Calculations on Ca2O3V (Immm, No. 71) (temperature: 600 K) with r²SCAN+U yield a lattice contribution to the thermal conductivity along a within one grain of size 100 nm of 7.6 W/(m K), a κL ∥ b (within one 100 nm grain) of 6.3 W/(m K) and a κL along c in a single 100 nm grain of 5.7 W/(m K).